Calculated properties

optPBE-vdW predicts that Mn₃Zn₁₁ (space group Immm) ((001)-plane biaxial strain: -3%) has a net spin moment of 0.54 μ_B/atom.
RPA@PBEsol predicts that Mn₂RuIn (space group F-43m) (remark: doubtful: it includes the strain energy of another functional's geometry) has a heat of formation of -0.02 eV atom⁻¹.
r²SCAN gives NaScRuH₆ (space group F-43m) a heat of formation of -0.50 eV atom⁻¹.
r2SCAN+D3(BJ) gives C₁₄H₃₀Cl₂N₄O₈ (space group P1) (at p = 1 GPa) (remark: doubtful: the cell isn't fully relaxed) a min. optical phonon freq. at Γ (imag. as negative) of 39.40 cm^-1.
rev-vdW-DF2 predicts that N (space group C222₁) has a median ħω of optical transitions of 11.02 eV.
B3LYP predicts that cubic AgTaO₃ (cell parameters taken from KTaO₃) has a Voigt-Reuss-Hill Poisson ratio ν_VRH of 0.287, an aggregate compressional wave velocity VP of 6.141 km/s, a transverse elastic wave velocity in the polycrystal of 3.357 km/s and a Debye temperature ΘD from the average sound velocity of 474.5 K.
HSE06 gives Pt7Al (space group Fm-3m) (on the lattice of Hg7Al) a DOS within ~0.2 eV of EF of 1.500 states/eV per atom.
HSE06 predicts that Y₂GaAlN₄ (space group C2/m) (ε_[010] = +0.5%, uniaxial) has an a of 10.41 Å, a lattice parameter b of 3.252 Å, a c lattice constant of 5.574 Å, a volumetric mass density of 5.922 g cm⁻³, an average nearest-neighbor distance of 2.198 Å and a minimum first-shell distance around N of 2.125 Å.
r²SCAN predicts that C₆H₁₈Cr₂N₁₂ (space group R-3) (+1.6% [1-100] uniaxial strain, lateral dimensions fixed) has a largest single-site spin moment (m_max) of 2.701 μ_B.
r2SCAN-L gives PbH₃Br (space group Cmc2₁) an average electron effective mass of 0.42 m_e.
HSE06 gives IrCoCu₂Al₆ (space group P-3m1) (ordering with P-3m1 symmetry, 0% of pairs unlike) a calculated bandgap energy of 0.00 eV.
SevenNet-0 (machine-learned potential) predicts that Hf₃V₂C₃N₂ (space group I4/mmm) has an incompressibility of 246 GPa.
r2SCAN-L predicts that Sr₃Fe₂CuO₈ (space group Pmmm) has a DOS within ~0.4 eV of EF of 0.249 states/eV per atom, a spin polarization P close to the Fermi level of -34.82 % and a largest single-site spin moment (m_max) of 3.015 μ_B.
r2SCAN+rVV10 predicts that urea (CH₄N₂O) (space group P-42₁m) (at p = 4 GPa) has a hole conductivity effective mass (directional harmonic mean) of 4.153 m_e.
vdW-DF-C09 gives Fe₂S₂ClI (space group Pmm2) a volume of 19.7 A^3/atom.
r²SCAN predicts that ordered Ta₀.₅Nb₀.₅Sn₂ (space group I422) ((110)-plane biaxial strain: +3%) has an a of 6.998 Å, a c lattice constant of 5.721 Å, a volumetric mass density of 8.885 g cm⁻³, an average nearest-neighbor distance of 2.946 Å, a minimum first-shell distance around Sn of 2.945 Å and a maximum distance from Sn to its first-shell neighbors of 3.757 Å.